Calculated properties

Formula & Space group & Method & Enthalpy of formation [eV per atom] \\
\hline
K$_{2}$In$_{2}$SnO$_{6}$ & C2/m & DFT (r2SCAN) & -1.86 \\
CaZnO$_{2}$ & Pna2$_{1}$ & DFT (r2SCAN) & -2.34 \\